formula  symmetry  system  method  remark  result
Ti5Ru3  P4/mmm  (110) surface, 10.8 Å film  DFT-r2SCAN  -  mean nearest-neighbor separation 2.569 Å; geometric slab thickness excluding atomic radii 8.648 Å; minimum interatomic distance 2.517 Å
(110)-oriented Sc2MoMn surface  P4mm  6.4 Å film  DFT-r2SCAN  -  mean nearest-neighbor separation 2.587 Å; geometric slab thickness excluding atomic radii 4.747 Å; minimum interatomic distance 2.344 Å
(100)-oriented GeO2 surface  Pnma  9.7 Å film  DFT-HSE06  -  mean nearest-neighbor separation 1.773 Å; geometric slab thickness excluding atomic radii 6.277 Å; minimum interatomic distance 1.710 Å
(11-20)-oriented CoPdNi4 surface  P3m1  6.3 Å film  DFT-PBEsol  -  mean nearest-neighbor separation 2.372 Å; geometric slab thickness excluding atomic radii 5.524 Å; minimum interatomic distance 2.299 Å
(10-10)-oriented BaPdIn surface  P-62m  6.7 Å film  DFT-r2SCAN  -  mean nearest-neighbor separation 2.961 Å; geometric slab thickness excluding atomic radii 5.665 Å; minimum interatomic distance 2.778 Å
(100)-oriented NbSiC2 surface  Pmn21  9.5 Å film  DFT-r2SCAN  -  mean nearest-neighbor separation 1.904 Å; geometric slab thickness excluding atomic radii 8.070 Å; minimum interatomic distance 1.806 Å
(11-20)-oriented Co3Ni surface  R-3m  3.7 Å film  DFT-r2SCAN  -  mean nearest-neighbor separation 2.281 Å; geometric slab thickness excluding atomic radii 2.276 Å; minimum interatomic distance 2.202 Å
BaVNiAs2  I-4m2  (100) surface, 7.9 Å film  DFT-PBEsol  -  mean nearest-neighbor separation 2.527 Å; geometric slab thickness excluding atomic radii 6.386 Å; minimum interatomic distance 2.293 Å
Ta2Rh2In  -  (001) surface slab, about 8 Å thick (on the ordered crystal's own axes), with Nb for the outermost Ta  DFT-PBEsol  -  mean nearest-neighbor separation 2.654 Å; separation of the outermost nuclei along the surface normal 6.369 Å; separation between a replacement atom and the closest atom in the rest of the thin film 2.595 Å
RbTiSe2  C2/c  (001) surface, 8.3 Å film  DFT-HSE06  -  mean nearest-neighbor separation 2.688 Å; geometric slab thickness excluding atomic radii 6.902 Å; minimum interatomic distance 2.296 Å
PuOs2Si2  I4/mmm  (100) surface, 8.2 Å film  DFT-PBEsol  -  mean nearest-neighbor separation 2.507 Å; geometric slab thickness excluding atomic radii 6.275 Å; minimum interatomic distance 2.341 Å
(110)-oriented Pd8Au2Te surface  C2/m  7.8 Å film  DFT-r2SCAN  -  mean nearest-neighbor separation 2.702 Å; geometric slab thickness excluding atomic radii 7.179 Å; minimum interatomic distance 2.583 Å
(100)-oriented V5Cr surface  Cmmm  8.3 Å film  DFT-r2SCAN  -  mean nearest-neighbor separation 2.407 Å; geometric slab thickness excluding atomic radii 6.027 Å; minimum interatomic distance 2.280 Å
RhZnSb  F-43m  (110) surface, 8.6 Å film  DFT-r2SCAN  -  mean nearest-neighbor separation 2.538 Å; geometric slab thickness excluding atomic radii 6.704 Å; minimum interatomic distance 2.486 Å
(010)-oriented AgTl3Te2 surface  P21/c  11.1 Å film  DFT-PBEsol  -  mean nearest-neighbor separation 2.973 Å; geometric slab thickness excluding atomic radii 11.18 Å; minimum interatomic distance 2.705 Å
(10-10)-oriented ZrRhAs surface  P-62m  11.5 Å film  DFT-PBEsol  doubtful: the cell's symmetry or starting geometry may have kept it from a lower structure  mean nearest-neighbor separation 2.562 Å; geometric slab thickness excluding atomic radii 10.05 Å; minimum interatomic distance 2.466 Å